Calculated properties

1. MoYb$_{2}$N$_{4}$ (Pnma): DFT-r2SCAN (remark: the magnetic order is undecided) magnetic moment per atom 0.00 Bohr magnetons per atom
2. Te$_{2}$S$_{3}$ (Cm): r²SCAN+rVV10 magnetic moment per atom 0.00 Bohr magnetons per atom